| compound | symmetry | system | method | result |
|---|---|---|---|---|
| Fe3CoPdNi | P4mm | - | PBE | unit-cell edge length a 3.001 angstrom; c 8.253 angstrom; density 8.746 g/cm3; mean distance to the closest neighbouring atom 2.491 angstrom |
| W4Se5Te3 | P3m1 | +1.5% biaxial strain in the (0001) plane | PBE+D3(BJ) | volume per atom 22 Å3/atom |